Calculations on an interstitial Ni atom in hydrogenated amorphous carbon (a-C:H) containing 36 at.% H (mean over cells' lowest sites) with HSE06 on r2SCAN geometries (remark: not checked against measurements; the glass is a bond-switching model; charge or spin leaves the guest in some cells; an electronic state is unsure; inside a band) yield a transition level above valence band (+2/+1) of -1.37 eV.
Calculations on thermal ALD of Mo3Si on Si-terminated Mo3Si(110) from Mo((CH3)3CN)2(N(CH3)2)2, then SiHCl3, then H2 (doses: 10 Pa for 2 s then 100 Pa for 10 s then 100 Pa for 10 s, with 5 s purges) with a mean-field microkinetic model on rev-vdW-DF2 (worse than guessing on published processes) (remark: this model missed its lab check; growth from the precursor alone may be false; the model has no sink for the precursor's carbon, so any that stays limits growth; some by-products' volatility is assumed; saturation is unsure, as dense layers rebuild the surface; self-limited growth, off the film's composition, with solid Si3N4 favoured; the precursor alone deposits more if its residues can form a compound) yield a net Mo growth per cycle (300 °C) of 3.9 atoms/nm² and a net Si growth per cycle (300 °C) of 7.7 atoms/nm².
With r2SCAN molecular dynamics, we obtain for the recoil ejection of ZrF from the surface of fluorinated monoclinic ZrO2(-111) surface with 18.0 F atoms per nm² (kick along the outward normal to the group ZrF as a whole, which has 3 Zr-O and 4 Zr-F bonds to the surface and whose Zr lies 1.80 Å below the highest atom, 1.33 nm² cell at 0 K, one trajectory after a recoil of 15.45 eV) a gain in potential energy (at 98.34 fs) of 8.34 eV, a gain in potential energy (at 119.46 fs) of 8.09 eV, a gain in potential energy (at 143.12 fs) of 8.38 eV, a gain in potential energy (at 166.72 fs) of 8.26 eV and a gain in potential energy (at 194.8 fs) of 8.66 eV.
Calculations on layer of O adatoms on the (100) surface of Ir (1.19 nm² cell) with harmonic free energies on rev-vdW-DF2 (remark: rough, and ignores reactions) yield an equilibrium coverage (200 °C, under 10 Pa of O2) of 13.4 per nm², an equilibrium coverage (300 °C, under 10 Pa of O2) of 13.4 per nm² and an equilibrium coverage (400 °C, under 10 Pa of O2) of 13.4 per nm².
Calculations on Cl solute at the Σ5 (310)[001] STGB in bcc W (substituting for W, 3.15 solute atoms per nm²) with PBEsol + SOC + Landauer transport (remark: the same calculation in r2SCAN missed its lab check on pure metals' clean boundaries; the solute changed the boundary's structure; may not be converged) yield a specific resistance added to the clean boundary's of 0.52 fΩ m², a specific resistance of 1.76 fΩ m², a mean electron reflection probability of 58.7 % and a Landauer conductance per area of 0.3330 ×10¹⁵ S/m².
With r2SCAN, we obtain for a Si dangling bond (backed by three N) with added OH near the interface of Si3N4 on the polar faces of Al0.25Ga0.75N (1.0 Å into the amorphous Si3N4 from interface 2, the N face, (000-1), of Al0.25Ga0.75N against Si3N4) (remark: one site in one model; this method missed its lab check) a O-H bond length (charge state 0) of 0.968 Å, a harmonic O-H stretch wavenumber (charge state 0) of 3618 cm-1, an anharmonic O-H stretch wavenumber (charge state 0) of 3376 cm-1, a harmonic O-D stretch wavenumber (charge state 0) of 2634 cm-1 and an anharmonic O-D stretch wavenumber (charge state 0) of 2506 cm-1.
With r2SCAN on PBEsol geometries, we obtain for randomly placed Ti atoms on Al sites in RhAl in Pm-3m (6.1 per 100 lattice sites, or 12% of the Al sites) a density of states at the Fermi level of 0.35 states/(eV atom).
With r2SCAN+rVV10, we obtain for the band of the Si-N stretch of NH2 bonded to Si (one mode per cell) at the reacting site before the step N-Hf(NH2)(NMe2)2* + NH3 → N-Hf(NH2)2(NMe2)* + HNMe2 (earlier: Hf(NMe2)4 binds at N-H and loses NMe2 as HNMe2, then NH3 replaces the grafted group's NMe2 with NH2, releasing HNMe2) on (0001)-oriented β-Si3N4 with 6.0 NH2 and 6.0 NH surface species per nm² (1.5 nm² cell) (remark: such values missed their lab check in r2SCAN+rVV10) a harmonic wavenumber of 867 cm-1 and a harmonic wavenumber with D in place of H of 831 cm-1.
Calculations on the reaction SiCl2OH* → SiClOH* + Cl* on Si-terminated Mo5Si3(110) with optB88-vdW//rev-vdW-DF2 (remark: the same calculation in rev-vdW-DF2 missed its lab check) yield an activation barrier from the adsorbed reactant of 0.53 eV.
With r2SCAN on HSE06 geometries, we obtain for an iridium-on-gallium substitution (IrGa) in β-gallium(III) oxide in #12 (charge +1, spin 1/2, on the Ga site with 6 O at a mean 2.00 Å, about Cs symmetry, nucleus: Ga with 4 O at 1.82 to 1.88 Å, 3.37 Å from the atom with the most spin, mean of 2 alike) a net spin on the atom (in its Voronoi cell) of 0.000 electrons.
Calculations on (Li, Hf) co-doped layered hexagonal GaN with 2.08% Li and 4.17% Hf on the cation sites, layers held flat (stress-free, one quasi-random Ga45Hf2LiN48 cell) with PBEsol (remark: not checked against measurements) yield an energy relative to the wurtzite phase of 393.4 meV per formula unit.
Calculations on a Zn atom (bonded to 4 O; 3.46 Å from the defect) at interstitial H (charge -1; as a hydroxyl; nearest metals Ga at 2.3 Å, Zn at 2.3 Å, Zn at 2.6 Å, Zn at 2.7 Å and Zn at 2.8 Å) in amorphous In-Ga-Zn-O (In:Ga:Zn = 1:3:6) with LAK on r2SCAN geometries (remark: such values missed their lab check; a learned potential made the glass; metals trap two of the electrons, and in HSE06 such forms are almost never as stable as charge +1; the sign means little, as η is near 1) yield a quadrupole coupling C_Q of ⁶⁷Zn of 18.3 MHz.